Calculated properties

Calculations on the neutral point defect v_Zn (12-fold site) in Zn9Cu3Mg (space group P-1) (26-atom supercell) with r²SCAN yield an average outward relaxation of the first-neighbor shell around the defect of -0.061 Å and a max. displacement of host atoms of 0.223 Å.
With r2SCAN+D3(BJ), we obtain for the neutral point defect S_In (site 8 of 8) in In8Te3Se3S2 (space group Pm) (32-atom supercell) an average outward relaxation of the first-neighbor shell around the defect of -0.030 Å and a max. displacement of host atoms of 0.669 Å.
With r²SCAN, we obtain for a neutral Y-on-Pb antisite in Y5NiPb3 (space group P63/mcm) (36-atom cell) (remark: doubtful: the result may have an error that comes from the set-up or the analysis) an average outward relaxation of the first-neighbor shell around the defect of -0.025 Å.
With r²SCAN, we obtain for the neutral point defect Ca_Sr in Mg4Ca3Sr (space group P4/mmm) (32-atom supercell) an average outward relaxation of the first-neighbor shell around the defect of -0.067 Å and a max. displacement of host atoms of 0.067 Å.
Calculations on the neutral point defect v_Se (site 1 of 3) in HfBa2Se4 (space group P2_1/m) (28-atom supercell) with r²SCAN yield an average outward relaxation of the first-neighbor shell around the defect of 0.070 Å and a max. displacement of host atoms of 0.151 Å.
With r²SCAN, we obtain for a neutral Zn-on-Sn antisite (site 2 of 2) in Cd3ZnSn2O8 (space group Pm) (28-atom cell) an average outward relaxation of the first-neighbor shell around the defect of -0.021 Å and a max. displacement of host atoms of 0.055 Å.
Calculations on the neutral point defect v_Ga in GaNi6Fe (space group P4/mmm) (32-atom supercell) with r²SCAN yield an average outward relaxation of the first-neighbor shell around the defect of -0.042 Å and a max. displacement of host atoms of 0.050 Å.
With PBEsol, we obtain for a neutral U vacancy in U2PtC2 (space group I4/mmm) (25-atom cell) an average outward relaxation of the first-neighbor shell around the defect of 0.193 Å and a max. displacement of host atoms of 0.221 Å.
Calculations on the neutral point defect v_Ge in Ni9MgGe2 (space group P4/mmm) (48-atom supercell) with r²SCAN yield an average outward relaxation of the first-neighbor shell around the defect of -0.041 Å and a max. displacement of host atoms of 0.065 Å.
Calculations on the neutral point defect v_Po in Ba2PoMnO6 (space group Fm-3m) (40-atom supercell) with r²SCAN (remark: not the ground state) yield an average outward relaxation of the first-neighbor shell around the defect of 0.157 Å and a max. displacement of host atoms of 0.157 Å.
Calculations on the neutral point defect v_Ba in SrBaTe2 (space group P4/mmm) (32-atom supercell) with r²SCAN yield an average outward relaxation of the first-neighbor shell around the defect of -0.001 Å and a max. displacement of host atoms of 0.042 Å.
Calculations on the neutral point defect v_Hg (next to 1 Se and 3 Te) in Hg3CdSe2Te2 (space group R3m) (32-atom supercell) with r²SCAN yield an average outward relaxation of the first-neighbor shell around the defect of -0.296 Å and a max. displacement of host atoms of 0.298 Å.
Calculations on the neutral point defect v_Te (next to 6 Sn) in Sn3InTe4 (space group P4/mmm) (32-atom supercell) with PBEsol yield an average outward relaxation of the first-neighbor shell around the defect of -0.166 Å and a max. displacement of host atoms of 0.658 Å.
Calculations on the neutral point defect v_Am in americium monophosphide (AmP) (space group Fm-3m) (32-atom supercell) with PBEsol yield an average outward relaxation of the first-neighbor shell around the defect of 0.094 Å and a max. displacement of host atoms of 0.094 Å.
Calculations on a neutral K vacancy in KH (space group Fm-3m) (32-atom cell) with r²SCAN yield an average outward relaxation of the first-neighbor shell around the defect of 0.186 Å and a max. displacement of host atoms of 0.186 Å.
With r²SCAN, we obtain for the neutral point defect C_Si (next to 1 C) in GeSi4C (space group Imm2) (30-atom supercell) an average outward relaxation of the first-neighbor shell around the defect of -0.311 Å and a max. displacement of host atoms of 0.312 Å.
Calculations on a neutral Ga vacancy (site 2 of 3) in InGa5AsSb5 (space group P2) (24-atom cell) with r²SCAN yield an average outward relaxation of the first-neighbor shell around the defect of -0.156 Å and a max. displacement of host atoms of 0.280 Å.
With r2SCAN+D3(BJ), we obtain for the neutral point defect v_S (next to 2 Mo and 1 Nb) in MoNbS2Se2 (space group Pmm2) (24-atom supercell) an average outward relaxation of the first-neighbor shell around the defect of 0.087 Å and a max. displacement of host atoms of 0.353 Å.
Calculations on the neutral point defect v_Si in AlFeSi (space group I4mm) (27-atom supercell) with PBEsol yield an average outward relaxation of the first-neighbor shell around the defect of -0.024 Å and a max. displacement of host atoms of 0.319 Å.
Calculations on the neutral point defect v_S (site 6 of 6) in ZnCd7S6Se2 (space group P3m1) (48-atom supercell) with r²SCAN yield an average outward relaxation of the first-neighbor shell around the defect of -0.426 Å and a max. displacement of host atoms of 0.708 Å.
Calculations on the neutral point defect Va_Ti (site 3 of 4) in VTi9Si6 (space group P312) (32-atom supercell) with r²SCAN yield an average outward relaxation of the first-neighbor shell around the defect of -0.068 Å and a max. displacement of host atoms of 0.075 Å.
With r²SCAN, we obtain for the neutral point defect v_Ba in Ba2PI (space group R-3m) (28-atom supercell) an average outward relaxation of the first-neighbor shell around the defect of 0.201 Å and a max. displacement of host atoms of 0.205 Å.
With r²SCAN, we obtain for the neutral point defect v_Se (next to 1 Ca, 3 Sc and 2 Y) in Sc2YCaSe4 (space group P2/m) (32-atom supercell) an average outward relaxation of the first-neighbor shell around the defect of -0.001 Å and a max. displacement of host atoms of 0.075 Å.
Calculations on the neutral point defect v_Mg (site 2 of 3) in Y2LaMg9 (space group C2/m) (36-atom supercell) with r²SCAN yield an average outward relaxation of the first-neighbor shell around the defect of -0.078 Å and a max. displacement of host atoms of 0.176 Å.
Calculations on a neutral Mg vacancy (6-fold site) in Mg5PdZn2 (space group Fmmm) (32-atom cell) with r²SCAN yield an average outward relaxation of the first-neighbor shell around the defect of -0.532 Å and a max. displacement of host atoms of 2.622 Å.
With r²SCAN, we obtain for the neutral point defect Li_Sb in Li2NaSb (space group Fm-3m) (32-atom supercell) an average outward relaxation of the first-neighbor shell around the defect of 0.080 Å and a max. displacement of host atoms of 0.080 Å.
Calculations on the neutral point defect Va_V (next to 2 Rh and 6 V) in RhV7 (space group Im-3m) (32-atom supercell) with r²SCAN yield an average outward relaxation of the first-neighbor shell around the defect of -0.057 Å and a max. displacement of host atoms of 0.064 Å.
Calculations on a neutral Cu vacancy in Zr4CuP (space group P4/mcc) (24-atom cell) with r²SCAN yield an average outward relaxation of the first-neighbor shell around the defect of 0.011 Å and a max. displacement of host atoms of 0.098 Å.
With r²SCAN, we obtain for a neutral Ru vacancy (next to 1 Co, 5 Ru, 4 Ta and 4 Ti) in Ti3TaRu3Co (space group P4mm) (32-atom cell) an average outward relaxation of the first-neighbor shell around the defect of -0.034 Å and a max. displacement of host atoms of 0.071 Å.
With HSE06, we obtain for the neutral point defect v_P in Al7P2As5 (space group Imm2) (28-atom supercell) an average outward relaxation of the first-neighbor shell around the defect of -0.158 Å and a max. displacement of host atoms of 0.484 Å.
Calculations on a neutral Ir vacancy in BaIr2Ga9 (space group P6/mmm) (24-atom cell) with r²SCAN (remark: doubtful: the result may have an error that comes from the set-up or the analysis) yield an average outward relaxation of the first-neighbor shell around the defect of -0.221 Å.
Calculations on the neutral point defect v_Zr (3-fold site) in Zr5S2 (space group P-1) (28-atom supercell) with r²SCAN yield an average outward relaxation of the first-neighbor shell around the defect of 0.008 Å and a max. displacement of host atoms of 0.229 Å.